Calculated properties

We ran WC on niggliite (PtSn) and found that its density of states within about 0.4 eV of the Fermi level is 0.352 states/eV per atom.
When the point defect Bi_Ge (next to 5 Ge, 2 Ta and 3 W) in Ta2WGe6 in C222, #21 (1 out of 24) is calculated with DFT (r2SCAN), the density of states within about 0.4 eV of the Fermi level is 0.325 states/eV per atom.
We ran DFT (r2SCAN) on Ca2Mn2CuNiAs4 in I212121 and found that its density of states within about 0.4 eV of the Fermi level is 0.371 states/eV per atom, its spin polarisation near the Fermi level is 3.91 %, its largest spin moment on one atom is 3.988 μB and its energy of mixing from Ca2Cu3NiAs4 and Ca2Mn3NiAs4 in the P-4m2 structure is -13.47 meV/atom.
We ran DFT (r2SCAN) on the point defect Mo_Ir[0] in ZrTiMoIr in F-43m, #216 (cell size N_atoms = 32) and found that its density of states within about 0.4 eV of the Fermi level is 0.746 states/eV per atom.